Calculated properties

| Compound | Symmetry | System | Method | Remark | Top optical phonon [cm⁻¹] |
|---|---|---|---|---|---|
| ZrTi3S8 | R-3m, #166 | under an applied pressure of 3 GPa | LDA | without LO-TO splitting | 391 |
| NaBaAgHfSe4 | I-4 | - | SevenNet-0 (machine-learned potential) | without LO-TO splitting | 210 |